DFT results

formula & system & method & remark & harmonic normal-mode frequency [cm^-1] \\
\hline
α-cristobalite SiO$_{2}$(101) with a single-silanol density of 4.9 nm⁻² & band of the O-H stretch of weakly hydrogen-bonded OH bonded to Si (one mode per cell) at the reacting site after the step Hf-O-H* + SiMe3(NMe2) → Hf-O-SiMe3* + HNMe2 (earlier: HfCl4 binds at O-H and loses Cl as HCl, then H2O replaces the grafted group's Cl with OH, releasing HCl (three times)), 1.6 nm² cell & rev-vdW-DF2 & such values missed their lab check in r2SCAN+rVV10; another conformer than in r2SCAN+rVV10; the product may have lower forms & 3544 \\